DFT results

Formula & Symmetry & System & Functional & Result \\
\hline
N$_4$Nb$_2$TaTi & P3m1, #156 & carbon dopant on a nitrogen site (CN) (next to 3 Ta and 3 Ti), biaxial ε$_∥$ = +1.5% on (0001), 6.25% C & DFT (PBEsol) & unit-cell edge length a 2.990 Å; cell length c 10.73 Å; average of the 6 shortest interatomic distances from the doping site 2.155 Å; change in average atomic volume -0.068 % \\
Ga2AlP2As & Cm & - & DFT (PBEsol) & unit-cell edge length a 12.94 Å; b lattice parameter 3.907 Å; cell length c 5.515 Å; ρ 3.992 g cm⁻³; average nearest-neighbor distance ⟨d$_{NN}$⟩ 2.371 Å; lattice parameter β (conventional cell) 115.2 degrees \\
HfSe$_2$SnTe$_2$ & Pm, #6 & - & r²SCAN+D3(BJ) & unit-cell edge length a 6.616 Å; b lattice parameter 3.830 Å; cell length c 6.985 Å; ρ 6.664 g cm⁻³; average nearest-neighbor distance ⟨d$_{NN}$⟩ 2.732 Å; lattice parameter β (conventional cell) 90.53 degrees \\
Ge$_3$Si$_5$Ti$_4$ & C2, #5 & - & r2SCAN meta-GGA & unit-cell edge length a 4.870 Å; b lattice parameter 8.385 Å; cell length c 8.616 Å \\
Hf$_3$O$_8$Zr & P2/m, #10 & - & DFT (PBEsol) & unit-cell edge length a 4.822 Å; b lattice parameter 3.209 Å; cell length c 9.644 Å \\
AsGa$_3$Sb$_2$ & P3m1, #156 & selenium dopant on an arsenic site (SeAs), 1 out of 4 & DFT (PBE) & unit-cell edge length a 4.330 Å; cell length c 10.50 Å; average of the 4 shortest interatomic distances from the doping site 2.664 Å; change in average atomic volume 1.591 % \\
half-Heusler BiLuNi & - & gold dopant on a nickel site (AuNi), with 25% gold & DFT (PBEsol) & unit-cell edge length a 6.429 Å; average of the 8 shortest interatomic distances from the doping site 2.861 Å; change in average atomic volume 5.726 % \\
pyrophanite (manganese titanate) & R$\bar{3}$, #148 & indium dopant on a titanium site (InTi), 1 out of 8 & DFT (PBE) & unit-cell edge length a 5.174 Å; cell length c 14.29 Å; average of the 6 shortest interatomic distances from the doping site 2.189 Å; change in average atomic volume 0.992 % \\